AlRhB$_2$O$_6$ in R$\bar{3}$, rhombohedral, temperature: 300 by Boltzmann equation in PET-MAD, on a structure that the potential relaxed and DFT didn't -> isotropic average of the lattice thermal conductivity κ$_l$ at 300 K from MLP-based BTE calculations 40.16 W/(m·K), largest principal value of the lattice thermal conductivity tensor at 300 K (machine learning interatomic potential, phonon BTE) 44.30 W/(m·K), lattice thermal conductivity along the least conductive direction at 300 K (BTE, machine-learned potential) 31.89 W/(m·K), κ$_L$ anisotropy (max/min) at 300 K from the phonon BTE with an ML potential 1.39, mean lattice contribution to the thermal conductivity at 300 K with all elements monoisotopic (Boltzmann equation, machine-learnt potential) 40.46 W/(m·K), average phonon broadening relative to mode frequency at 300 K from the BTE with a machine-learning force field 0.6 %
Ag2TaSbO6 in R-3, temperature: 300 by Boltzmann equation in PET-MAD, on a structure that the potential relaxed and DFT didn't -> isotropic average of the lattice thermal conductivity κ$_l$ at 300 K from MLP-based BTE calculations 7.76 W/(m·K), largest principal value of the lattice thermal conductivity tensor at 300 K (machine learning interatomic potential, phonon BTE) 8.08 W/(m·K), lattice thermal conductivity along the least conductive direction at 300 K (BTE, machine-learned potential) 7.59 W/(m·K), κ$_L$ anisotropy (max/min) at 300 K from the phonon BTE with an ML potential 1.06, mean lattice contribution to the thermal conductivity at 300 K with all elements monoisotopic (Boltzmann equation, machine-learnt potential) 7.78 W/(m·K), average phonon broadening relative to mode frequency at 300 K from the BTE with a machine-learning force field 2.3 %
Na2BaSnS4 in I-42d, temperature: 300 by Boltzmann equation in PET-MAD, on a structure that the potential relaxed and DFT didn't -> isotropic average of the lattice thermal conductivity κ$_l$ at 300 K from MLP-based BTE calculations 0.90 W/(m·K), largest principal value of the lattice thermal conductivity tensor at 300 K (machine learning interatomic potential, phonon BTE) 1.05 W/(m·K), lattice thermal conductivity along the least conductive direction at 300 K (BTE, machine-learned potential) 0.82 W/(m·K), κ$_L$ anisotropy (max/min) at 300 K from the phonon BTE with an ML potential 1.28, mean lattice contribution to the thermal conductivity at 300 K with all elements monoisotopic (Boltzmann equation, machine-learnt potential) 0.90 W/(m·K), average phonon broadening relative to mode frequency at 300 K from the BTE with a machine-learning force field 5.2 %
Li$_2$B$_2$Se$_5$ in C2/c, monoclinic, temperature: 300 by Boltzmann equation in PET-MAD, on a structure that the potential relaxed and DFT didn't -> isotropic average of the lattice thermal conductivity κ$_l$ at 300 K from MLP-based BTE calculations 4.28 W/(m·K), largest principal value of the lattice thermal conductivity tensor at 300 K (machine learning interatomic potential, phonon BTE) 4.84 W/(m·K), lattice thermal conductivity along the least conductive direction at 300 K (BTE, machine-learned potential) 3.81 W/(m·K), κ$_L$ anisotropy (max/min) at 300 K from the phonon BTE with an ML potential 1.27, mean lattice contribution to the thermal conductivity at 300 K with all elements monoisotopic (Boltzmann equation, machine-learnt potential) 4.39 W/(m·K), average phonon broadening relative to mode frequency at 300 K from the BTE with a machine-learning force field 2.5 %
CsSbO$_3$ in P2$_1$/m, monoclinic, temperature: 300 by Boltzmann equation in PET-OMAD, on a structure that the potential relaxed and DFT didn't -> isotropic average of the lattice thermal conductivity κ$_l$ at 300 K from MLP-based BTE calculations 0.77 W/(m·K), largest principal value of the lattice thermal conductivity tensor at 300 K (machine learning interatomic potential, phonon BTE) 1.46 W/(m·K), lattice thermal conductivity along the least conductive direction at 300 K (BTE, machine-learned potential) 0.29 W/(m·K), κ$_L$ anisotropy (max/min) at 300 K from the phonon BTE with an ML potential 4.97, mean lattice contribution to the thermal conductivity at 300 K with all elements monoisotopic (Boltzmann equation, machine-learnt potential) 0.77 W/(m·K), average phonon broadening relative to mode frequency at 300 K from the BTE with a machine-learning force field 6.9 %
Tl$_3$LaCu$_2$Te$_4$ (thallium lanthanum copper telluride) in C2/m, monoclinic, temperature: 300 by Boltzmann equation in PET-MAD, on a structure that the potential relaxed and DFT didn't -> isotropic average of the lattice thermal conductivity κ$_l$ at 300 K from MLP-based BTE calculations 0.33 W/(m·K), largest principal value of the lattice thermal conductivity tensor at 300 K (machine learning interatomic potential, phonon BTE) 0.47 W/(m·K), lattice thermal conductivity along the least conductive direction at 300 K (BTE, machine-learned potential) 0.24 W/(m·K), κ$_L$ anisotropy (max/min) at 300 K from the phonon BTE with an ML potential 1.98, mean lattice contribution to the thermal conductivity at 300 K with all elements monoisotopic (Boltzmann equation, machine-learnt potential) 0.33 W/(m·K), average phonon broadening relative to mode frequency at 300 K from the BTE with a machine-learning force field 5.9 %
LuCuO2 in R-3m, temperature: 300 by Boltzmann equation in PET-MAD, on a structure that the potential relaxed and DFT didn't -> isotropic average of the lattice thermal conductivity κ$_l$ at 300 K from MLP-based BTE calculations 16.47 W/(m·K), largest principal value of the lattice thermal conductivity tensor at 300 K (machine learning interatomic potential, phonon BTE) 17.56 W/(m·K), lattice thermal conductivity along the least conductive direction at 300 K (BTE, machine-learned potential) 15.92 W/(m·K), κ$_L$ anisotropy (max/min) at 300 K from the phonon BTE with an ML potential 1.10, mean lattice contribution to the thermal conductivity at 300 K with all elements monoisotopic (Boltzmann equation, machine-learnt potential) 16.60 W/(m·K), average phonon broadening relative to mode frequency at 300 K from the BTE with a machine-learning force field 1.4 %
Pb2RhTaO6 in R-3, temperature: 300 by Boltzmann equation in PET-MAD (on a structure that the potential relaxed and DFT didn't) -> isotropic average of the lattice thermal conductivity κ$_l$ at 300 K from MLP-based BTE calculations 2.10 W/(m·K), largest principal value of the lattice thermal conductivity tensor at 300 K (machine learning interatomic potential, phonon BTE) 2.30 W/(m·K), lattice thermal conductivity along the least conductive direction at 300 K (BTE, machine-learned potential) 2.10 W/(m·K), κ$_L$ anisotropy (max/min) at 300 K from the phonon BTE with an ML potential 1.13, mean lattice contribution to the thermal conductivity at 300 K with all elements monoisotopic (Boltzmann equation, machine-learnt potential) 2.10 W/(m·K), average phonon broadening relative to mode frequency at 300 K from the BTE with a machine-learning force field 5.6 %